Computed values

We ran HSE06 on the hexagonal PdAu3(0001) surface [P63/mmc] (9.4 Å thick film) (remark: doubtful: it includes the strain energy of another functional's geometry) and found that its surface energy per unit area is 0.94 J/m^2.
When a substitutional Ag impurity at the Au site (Ag_Au) (next to 12 Au) in cubic PdAu7 [Fm-3m] (3.57% Ag substitution) is calculated with PBEsol (remark: doubtful: the k-mesh, or the interpolation on it, may be too coarse), the density of states within about 0.4 eV of the Fermi energy is 0.284 states/eV per atom.
When a substitutional S impurity at the O site (S_O) (next to 4 Y) in rhombohedral Y6MoO12 [R-3] (1 out of 36) is calculated with PBEsol (remark: doubtful: the cell isn't fully relaxed), the energy of substitution is 4.59 eV.
When the orthorhombic AgInSe2(100) surface [Pna21] (7.3 Å thick film) is calculated with r²SCAN, the computed E_g (direct) is 1.558 eV. When bulk AgInSe2 (chalcopyrite, I-42d) is measured, the band gap is 1.24 eV.
We ran HISS on a substitutional Mo impurity at the Nb site (Mo_Nb) in trigonal Ta2NbCN2 [P3m1] (1 out of 4) and found that its density of states within about 0.4 eV of the Fermi energy is 0.300 states/eV per atom.
We ran SG4 on the neutral Te self-interstitial (Te_i) in monoclinic TiSn3S4Te4 [C2/m] (36 atoms/cell) and found that its density of states within about 0.4 eV of the Fermi energy is 0.427 states/eV per atom.
We ran r2SCAN+SOC on rhombohedral La2BiS [R-3m] and found that its density of states within about 0.2 eV of the Fermi energy is 0.495 states/eV per atom and its average v_F is 4.545 10⁵ m/s.
We ran PET-OMat-S (machine-learned potential) on a neutral Ge vacancy defect (v_Ge) in orthorhombic Si4C3Ge [Pmn21] (32-site supercell, all Δμ = 0 relative to the elemental phases) and found that its E_form is 0.66 eV.
We ran EAM (force field) on the cubic Au2Al(110) surface [Fm-3m] (12.7 Å thick film) and found that its surface energy per unit area is 0.52 J/m^2.
We ran LDA on the (010) surface of FeCo5Al6 [Cmmm] (6.0 Å film) (remark: doubtful: it includes the strain energy of another functional's geometry) and found that its surface energy per unit area is 2.73 J/m^2.
When the (010) surface of LiLa2ReO6 [P21/c] (11.3 Å film) is calculated with PBEsol (remark: doubtful), the surface energy per unit area is 1.14 J/m^2.
We ran PBE0-1/3 on Y substituting for Lu in SrLuCuSe3 [Cmcm] (1 in 6) and found that its computed maximum gap around the Fermi energy is 3.194 eV and its computed electronic gap between occupied and empty levels is 3.194 eV.
When ScCu2Ag3 [Imm2] is calculated with PBEsol (remark: doubtful: the cell and its end members may not have kept one structure), the energy of mixing ΔE_mix (reference states: ScCu5 and ScAg5, both in space group F-43m) is -4.505 meV/atom.
When the orthorhombic PdCu5Zn6(010) surface [Cmmm] (11.4 Å thick film) is calculated with SG4, the WF is 4.43 eV.
We ran PBEsol on a neutral S-on-Se antisite defect (S_Se) (site 2 of 2) in monoclinic ordered PbS0.4Se0.4Te0.2 [Cm] (30-site supercell, all Δμ = 0 relative to the elemental phases) and found that its E_form is -0.01 eV.
We ran SevenNet-l3i5 (machine-learned potential) on a substitutional In impurity at the Cd site (In_Cd) (site 2 of 2) in tetragonal ordered Mg0.375Cd0.375Zn0.25Se [P-4] (1 out of 6) and found that its energy of substitution is 0.15 eV.
When a substitutional Al impurity at the Ge site (Al_Ge) in orthorhombic Ni5CuGe2 [Pbam] (1 out of 8) is calculated with r²SCAN, the density of states within about 0.4 eV of the Fermi energy is 0.458 states/eV per atom.
When rhombohedral LiRuO3 [R3c] is calculated with PBEsol, the formation enthalpy is -1.38 eV per atom.
We ran HSE06 on Ca substituting for Sr in SrSiO3 [Pm-3m] (1 in 8) and found that its computed maximum gap around the Fermi energy is 4.974 eV and its computed electronic gap between occupied and empty levels is 4.974 eV.
When orthorhombic ZrPt6Zn5 [Cmmm] is calculated with PBEsol (remark: without LO-TO splitting), the top zone-centre optical mode is 231 cm⁻¹.
We ran HISS on Co substituting for Nb in Nb2O5 [P-1] (1 in 8) and found that its computed electronic gap between occupied and empty levels is 1.938 eV, its M_tot per cell is 4 μB and its maximum local spin moment is 2.244 μB.
When the tetragonal NaCuC2(110) surface [P4/mmm] (15.8 Å thick film) is calculated with PBEsol+D3(BJ), the ionisation energy is 5.25 eV.
We ran PET-OMat-S (machine-learned potential) on a substitutional Ca impurity at the Mg site (Ca_Mg) in cubic MgRh2 [Fd-3m] (1 out of 8) and found that its energy of substitution is -0.41 eV.
We ran MACE-MPA-0 (machine-learned potential) on monoclinic MoWSi3C5 [Cm] and found that its formation enthalpy is 0.19 eV per atom.
We ran PET-MAD-S 1.6 (machine-learned potential) on the monoclinic Cs2TlSb(010) surface [P21/m] (4.7 Å thick film) and found that its surface energy per unit area is 0.20 J/m^2.
We ran r2SCAN+D3(BJ)-ATM+SOC on the neutral Te self-interstitial (Te_i) in cubic ordered ZnSe0.25Te0.75 [P-43m] (32-site supercell, all Δμ = 0 relative to the elemental phases) (remark: doubtful: it includes the strain energy of another functional's geometry) and found that its E_form is 2.28 eV.
When the tetragonal LuAgTe2(100) surface [P-421m] (10.3 Å thick film) is calculated with PBEsol, the ionisation energy is 5.16 eV.
We ran r2SCAN+D3(BJ) on a sheet of Zr3S5Te [P31m] (2 layers) and found that its EA is 5.15 eV.
We ran r²SCAN on the neutral Ba self-interstitial (Ba_i) in trigonal BaOsTeO6 [P312] (27 atoms/cell) and found that its maximum host-atom displacement is 0.473 Å.
When the (11-20) surface of ZrMo2SiC4 [P3m1] (6.8 Å film) is calculated with PBEsol, the WF is 4.08 eV.
We ran HSE06 on Au substituting for Pt (8-fold site) in LaPt4Ga6 [P-6m2] (1 in 12) and found that its energy of substitution is 1.17 eV.
When TiCr3Te8 [R-3m] is calculated with rev-vdW-DF2 (remark: doubtful: differences from other cells or methods may come from unequal k-meshes, smearings or other settings), the spin polarisation near the Fermi level is 39.13 %.